Computed values

Compound & Space group & Case & Method & Result \\
\hline
hexagonal PdAu$_{3}$Cu$_{2}$In$_{3}$ & P-62m & neutral V$_{In}$ defect, 27-atom simulation cell & DFT (r2SCAN) & mean radial shift ⟨Δr⟩ of the defect's first neighbours (negative if inward) -0.103 Å; maximum host-atom displacement Δr$_{max}$ 0.272 Å \\
ZrV4W & F-43m & neutral V-on-Zr antisite, 24-atom cell & DFT (r2SCAN) & mean radial shift ⟨Δr⟩ of the defect's first neighbours (negative if inward) -0.054 Å; maximum host-atom displacement Δr$_{max}$ 0.061 Å \\
monoclinic Ti$_{4}$TaRu$_{3}$Cu$_{2}$ & Cm & neutral V$_{Ti}$ defect (site 1 of 4), 30-atom simulation cell & DFT (r2SCAN) & mean radial shift ⟨Δr⟩ of the defect's first neighbours (negative if inward) -0.084 Å; maximum host-atom displacement Δr$_{max}$ 0.339 Å \\
KNaSmNbO5 & P4/nmm & neutral Sm vacancy, 36-atom cell & DFT (PBEsol) & mean radial shift ⟨Δr⟩ of the defect's first neighbours (negative if inward) 0.308 Å; maximum host-atom displacement Δr$_{max}$ 0.310 Å \\
monoclinic ordered Cd$_{0.5}$Hg$_{0.5}$Te & P2$_{1}$/c & neutral V$_{Te}$ defect (site 2 of 2), 32-atom simulation cell & rVV10 & mean radial shift ⟨Δr⟩ of the defect's first neighbours (negative if inward) -0.303 Å; maximum host-atom displacement Δr$_{max}$ 1.142 Å \\
hexagonal SrRh$_{6}$GeAs$_{3}$ & P-6m2 & neutral V$_{Rh}$ defect (11-fold site), 33-atom simulation cell & DFT (r2SCAN) & mean radial shift ⟨Δr⟩ of the defect's first neighbours (negative if inward) -0.031 Å; maximum host-atom displacement Δr$_{max}$ 0.147 Å \\
monoclinic ordered SnSe$_{0.25}$Te$_{0.75}$ & P2/c & neutral Sn$_{Se}$ defect, 32-atom simulation cell & DFT (r2SCAN) & mean radial shift ⟨Δr⟩ of the defect's first neighbours (negative if inward) -0.041 Å \\
MnC6N6H8O2 & C2/m & V_H (q = 0) defect (site 2 of 3), supercell of 46 atoms & r2SCAN+rVV10 & mean radial shift ⟨Δr⟩ of the defect's first neighbours (negative if inward) 0.062 Å; maximum host-atom displacement Δr$_{max}$ 0.765 Å \\
monoclinic Rb$_{2}$Ag$_{2}$ZrSe$_{2}$Te$_{2}$ & C2 & neutral V$_{Se}$ defect, 36-atom simulation cell & hybrid DFT (HSE06) & mean radial shift ⟨Δr⟩ of the defect's first neighbours (negative if inward) -0.413 Å; maximum host-atom displacement Δr$_{max}$ 1.409 Å \\
monoclinic SrLa$_{2}$P & Cm & neutral V$_{Sr}$ defect, 36-atom simulation cell & DFT (r2SCAN) & mean radial shift ⟨Δr⟩ of the defect's first neighbours (negative if inward) -0.018 Å; maximum host-atom displacement Δr$_{max}$ 0.047 Å \\
TiMoPd6 & Pmm2 & neutral Pd vacancy (site 3 of 4), 32-atom cell & DFT (r2SCAN) & mean radial shift ⟨Δr⟩ of the defect's first neighbours (negative if inward) -0.048 Å; maximum host-atom displacement Δr$_{max}$ 0.110 Å \\
tetragonal CuZnCr$_{4}$S$_{8}$ & I-4m2 & neutral Cu$_{Cr}$ defect, 28-atom simulation cell & DFT (PBEsol) & mean radial shift ⟨Δr⟩ of the defect's first neighbours (negative if inward) 0.039 Å; maximum host-atom displacement Δr$_{max}$ 0.078 Å \\
monoclinic HgZn$_{2}$SSe$_{2}$ & Cm & neutral Zn$_{Hg}$ defect, 36-atom simulation cell & hybrid DFT (HSE06) & mean radial shift ⟨Δr⟩ of the defect's first neighbours (negative if inward) -0.159 Å; maximum host-atom displacement Δr$_{max}$ 0.174 Å \\
rhombohedral Zr$_{2}$Rh$_{3}$Si & R-3m & neutral Rh$_{Si}$ defect, 24-atom simulation cell & DFT (r2SCAN) & mean radial shift ⟨Δr⟩ of the defect's first neighbours (negative if inward) 0.099 Å; maximum host-atom displacement Δr$_{max}$ 0.308 Å \\
orthorhombic Ca$_{2}$PdCuAl$_{4}$ & Amm2 & neutral V$_{Al}$ defect (12-fold site), 32-atom simulation cell & DFT (r2SCAN) & mean radial shift ⟨Δr⟩ of the defect's first neighbours (negative if inward) 0.000 Å; maximum host-atom displacement Δr$_{max}$ 0.157 Å \\
orthorhombic MgSnZn$_{2}$O$_{4}$ & Pmm2 & neutral V$_{O}$ defect (next to 2 Sn and 2 Zn), 32-atom simulation cell & r2SCAN+D3(BJ) & mean radial shift ⟨Δr⟩ of the defect's first neighbours (negative if inward) -0.043 Å; maximum host-atom displacement Δr$_{max}$ 0.089 Å \\